Computed values

r2SCAN predicts that amorphous Si0.7Ta0.3O2.15 on Ge (remark: a learned potential made the glass; this method failed its lab check) has a density ρ of the insulating film of 3.648 g/cc and an ε∞ of the gate dielectric of 2.543.
r²SCAN with HSE06 band edges predicts that Ru2Si on Si(111), with segregated Zn (remark: this method failed its lab check) has a φBn of 0.71 eV and a φBp of 0.40 eV.